Computed values

When a Σ5(310) grain boundary in Mo with O in hole 1 and S for its tight atom is calculated with PET-MAD (a learned potential), the segregation energy per defect is -2.21 eV and the excess volume is 1.20 Å.
We ran ωB97M-V (Psi4, def2-TZVPD) on the insertion of BCl into H3Si-SiH2Cl and found that its insertion barrier is 20.64 kJ/mol, its reaction energy is -223.09 kJ/mol and its singlet-triplet gap of the attacker is 252.15 kJ/mol.
When a (10-11) grain boundary in Ru with S in hole 1 is calculated with LDA (CP2K, on a learned potential's structure), the specific resistance is 0.6981 fΩ m².
When O₂ on Os(1 ML)/Zn(0001) with 3/4 ML O* is calculated with BEEF-vdW (Quantum ESPRESSO) (remark: may be unconverged), the work function before O2 arrives is 6.41 eV.
We ran r2SCAN (VASP, relaxed, k points: 4, spin orbit: False) on the indium impurity occupying silicon site 1 in plane 3, surrounded by 4 Si, at an amorphous Ti₀.₅₀Si₀.₅₀ contact on silicon (sample 3) and found that its segregation energy from the bulk is -1.24 eV, its shift of the electron barrier is 0.273 eV and its volume added by the dopant is 10.1 Å³.
When O₂ on the bare Co(0001) surface strained by +2% is calculated with BEEF-vdW (Quantum ESPRESSO), the O2 dissociation barrier is 0.00 eV, the O2 dissociative adsorption energy is -4.86 eV and the work function before O2 arrives is 5.01 eV.
When Si-site B at the junction of amorphous Ti₀.₅₀Si₀.₅₀ with Si (sample no. 16, layer 2, site no. 2, local environment: 1 Ti, 3 Si) is calculated with PET-MAD (a learned potential, unrelaxed), the segregation energy from the bulk is 0.0632 eV.
We ran LDA (CP2K, on a learned potential's structure) on a Σ13(320) GB in Mo (configuration 2) containing a monovacancy at the compressed site and found that its specific resistance is 0.7255 fΩ m².
We ran HSE06 hybrid DFT on boron diffusing via Si⁰–Si³⁺–O at the SiO₂/Si(110) interface strained by -1.2% (model A, entry 34: d(Si–Si) = 2.42 Å, ∠Si–O–Si = 143°) and found that its formation energy relative to the atom in crystalline Si is 1.56 eV, its energy change in the hop is 0.989 eV and its migration barrier is 1.88 eV.
When Bi hopping along Si²⁺-O-Si³⁺ at a rough Si(001)/SiO2 interface (across 30: Si-O-Si 171°) at +6.0% strain is calculated with PET-MAD (a learned potential), the energy change in the hop is 0.102 eV and the migration barrier is 1.16 eV.
We ran PET-MAD (a learned potential) on P hopping along O-Si⁴⁺-O at a Si(110)/SiO2 interface, model C (around 30: Si-O-Si 156° and 147°) at -3.0% strain and found that its formation energy relative to the atom in crystalline Si is 4.92 eV and its energy change in the hop is 0.295 eV.
When a Σ13(510) grain boundary in Cu with S in hole 1 and its roomy atom taken out and its tight atom taken out is calculated with r2SCAN meta-GGA, the segregation energy per defect is -0.873 eV, the excess volume is 1.10 Å and the specific resistance is 0.5737 fΩ m².
When In at film void site 1 (neighbors Ti ×1, Ge ×5, Si ×2) in a-Ti₀.₅₀(Si,Ge)0.50/Si₀.₅Ge₀.₅ contact stack sample #15 is calculated with r2SCAN (VASP, relaxed, spin orbit: False), the segregation energy from the bulk is -0.926 eV, the shift of the electron barrier is -0.201 eV and the volume added by the dopant is 9.26 Å³.
We ran PET-MAD (a learned potential, unrelaxed) on sulfur incorporated in the film on the Si site surrounded by 2 Ti and 4 Si atoms (site 1) in wide sample 4 of silicon contacted with amorphous Ti₀.₅₀Si₀.₅₀ and found that its segregation energy from the bulk is -1.57 eV.
We ran PET-MAD (a learned potential) on the Ru (112̄2) grain boundary with C at interstitial site 2 and found that its segregation energy per defect is -0.0348 eV and its excess volume is 0.343 Å.
When the insertion of SnH(SiH3) into H3Sn-NH2 is calculated with OrbMol (a learned potential, on PBE0 structures), the binding energy of the complex is 117.87 kJ/mol, the insertion barrier is -25.08 kJ/mol and the reaction energy is -55.32 kJ/mol.
We ran r2SCAN (our DFT code) on the nickel (111) surface with adsorbed O atoms and found that its O adsorption energy at 1/4 ML is -2.42 eV and its O adsorption energy from 1/4 to 1/2 ML is -1.70 eV.
We ran BEEF-vdW (Quantum ESPRESSO) on oxygen on -4%-strained Co_ML/Ir(111) and found that its O adsorption energy at 1/4 ML is -2.70 eV, its O adsorption energy from 1/4 to 1/2 ML is -2.04 eV, its O adsorption energy from 1/2 to 1 ML is -1.50 eV and its change in work function at 1/4 ML is 0.67 eV.
When Zn hopping along Si⁰-Si²⁺-O at a Si(001)/SiO2 interface, model A (entry 12: Si-Si 2.33 Å, Si-O-Si 138°) is calculated with PET-MAD (a learned potential), the energy change in the hop is 0.438 eV and the migration barrier is 0.897 eV.
We ran a tunnelling model on r2SCAN (VASP, relaxed, force limit: 0.01) on wide sample 6 of the As-doped a-Ti₀.₅₀(Si,Ge)0.50/Si₀.₅Ge₀.₅ contact stack (dopant on Ge site 24 of the film, coordination shell of 7 Ti) and found that its log10 of the contact resistivity in Ω cm² is -8.86.
We ran PET-MAD (a learned potential, unrelaxed) on the selenium impurity occupying silicon site 1 in plane 1, surrounded by 4 Si, at an amorphous Pt₀.₅₀Si₀.₅₀ contact on silicon (sample 1) and found that its segregation energy from the bulk is -0.865 eV.
When the gallium atom migrating along Si(III)-Si(III)-O at the interface of (001)-oriented silicon with SiO₂ (model B, entry no. 1, Si-Si distance of 2.26 Å and Si-O-Si angle of 123 degrees) is calculated with HSE06 hybrid DFT, the energy change in the hop is 1.36 eV and the migration barrier is 1.36 eV.
We ran PET-MAD (a learned potential) on a Σ5(210) grain boundary in Ir with H at interstitial site 1 and B at interstitial site 2 (2-fold supercell) and found that its segregation energy per defect is -1.08 eV and its excess volume is 0.603 Å.
When the GeH₂ insertion step at the H₃Si–NH₂ bond is calculated with ωB97M-V (Psi4, def2-TZVPD), the binding energy of the complex is 80.33 kJ/mol, the insertion barrier is 1.53 kJ/mol and the reaction energy is -112.57 kJ/mol.